{"compound": "Ba3Y2P4", "space_group": "C2/c", "method": "r2SCAN meta-GGA", "density [g/cm³]": 4.50, "formation energy ΔE_cp relative to the most competing phases [meV atom⁻¹]": 56, "cohesive energy E_c [eV per atom]": 4.57}
{"compound": "Zn3GdO4", "space_group": "P21/m", "method": "the learned potential PET-OMATPES, at its own relaxed structure and not DFT's", "MLIP-relaxed volume [Å³ per atom]": 13.26, "formation energy ΔE_f with structures relaxed and evaluated by a machine-learned interatomic potential [eV per atom]": -2.107, "ΔE_MLIP vs. competing phases (all phases MLIP-relaxed) [meV atom⁻¹]": 76}
{"compound": "InCs5Te3", "space_group": "P1", "method": "r2SCAN meta-GGA", "density [g/cm³]": 4.06, "formation energy ΔE_cp relative to the most competing phases [meV atom⁻¹]": 70, "cohesive energy E_c [eV per atom]": 2.46}
{"compound": "GaMo3C2", "space_group": "P-6m2", "method": "r2SCAN meta-GGA", "density [g/cm³]": 8.72, "formation energy ΔE_cp relative to the most competing phases [meV atom⁻¹]": 70, "cohesive energy E_c [eV per atom]": 5.92, "Fermi-level density of states [per eV per atom]": 0.38}
{"compound": "WMgBaO5", "space_group": "P-1", "method": "r2SCAN meta-GGA", "formation energy [eV per atom]": -2.84}
{"compound": "TcTiO4", "space_group": "C2/m", "method": "r²SCAN+U", "magnetization M [Bohr magnetons per atom]": 0.00}
{"compound": "CaBe4CN2", "space_group": "R-3m", "method": "a learned potential", "MLIP-relaxed energy of the most stable alternative polymorph from a structure search relative to the MLIP-relaxed crystal [meV atom⁻¹]": -32}
{"compound": "Ta7BiP", "space_group": "C2/m", "method": "r²SCAN+rVV10", "formation energy [eV per atom]": -0.27}
{"compound": "MnAgKTe2", "space_group": "P4/nmm", "system": "(001) slab", "method": "r²SCAN+rVV10", "surface energy per unit area [J/m²]": 0.16}
{"compound": "V5MnN3", "space_group": "Cm", "system": "(021) slab", "method": "r2SCAN meta-GGA", "surface energy per unit area [J/m²]": 2.49}
{"compound": "Al4IrCo2", "space_group": "P4/mmm", "method": "r2SCAN meta-GGA", "maximum spin polarization of the current over all directions [%]": 5, "maximal altermagnetic spin-splitting energy [eV]": 0.47, "mean altermagnetic band splitting [eV]": 0.075, "altermagnetic (AM) stabilisation energy ΔE = min(E_non-AM) − min(E_AM) [meV per magnetic atom]": 0.0}
{"compound": "Al2FeTa", "space_group": "P3m1", "method": "r2SCAN meta-GGA", "largest site-resolved magnetic moment [μ_B]": 2.89, "saturation magnetic polarisation J_s [T]": 0.00, "absolute spin polarisation at the Fermi level [%]": 0.00, "lowest energy among non-FM spin configurations, referenced to FM [meV per magnetic atom]": -70}
{"compound": "CuNi2C2", "space_group": "P-3m1", "method": "r2SCAN meta-GGA", "remark": "the magnetic order is undecided", "largest site-resolved magnetic moment [μ_B]": 0.82, "saturation magnetic polarisation J_s [T]": 0.31, "absolute spin polarisation at the Fermi level [%]": 65, "lowest energy among non-FM spin configurations, referenced to FM [meV per magnetic atom]": 0.0}
{"compound": "TaZnN2", "space_group": "Pmma", "system": "non-spin-polarized", "method": "r2SCAN meta-GGA", "formation energy [eV per atom]": -0.68}
{"compound": "Hf3CrN3", "space_group": "P4/mmm", "method": "r2SCAN meta-GGA", "compression modulus [GPa]": 260}
{"compound": "BeB2O4", "space_group": "I4cm", "method": "r2SCAN meta-GGA", "theoretical E_gap [eV]": 6.13}
{"compound": "InAg2SbO6", "space_group": "P-1", "method": "r²SCAN+rVV10", "cell volume per atom [Å³ per atom]": 12.9}
{"compound": "FeCoMg2LiS5", "space_group": "C2", "method": "r2SCAN meta-GGA", "density [g/cm³]": 2.67, "formation energy ΔE_cp relative to the most competing phases [meV atom⁻¹]": 54, "cohesive energy E_c [eV per atom]": 4.02}
{"compound": "AlAgO2", "space_group": "P2/m", "method": "r2SCAN meta-GGA", "compression modulus [GPa]": 77}
{"compound": "Mo4Fe5Mg3O16", "space_group": "P-1", "method": "r²SCAN+U", "formation energy [eV per atom]": -2.07}
{"compound": "CuCF6", "space_group": "P21", "method": "r²SCAN+rVV10", "cell volume per atom [Å³ per atom]": 11.8}
{"compound": "Sc2Te3", "space_group": "R-3", "method": "r²SCAN+rVV10", "theoretical minimum vertical gap between the valence and conduction bands [eV]": 0.60}
{"compound": "As4Te4", "space_group": "P21/c", "system": "(11-1) slab", "method": "r²SCAN+rVV10", "surface energy per unit area [J/m²]": 0.18}
{"compound": "RuMnMg2N4", "space_group": "P4/mmm", "method": "r2SCAN meta-GGA", "largest site-resolved magnetic moment [μ_B]": 3.09, "saturation magnetic polarisation J_s [T]": 0.00, "absolute spin polarisation at the Fermi level [%]": 0.00, "lowest energy among non-FM spin configurations, referenced to FM [meV per magnetic atom]": -23}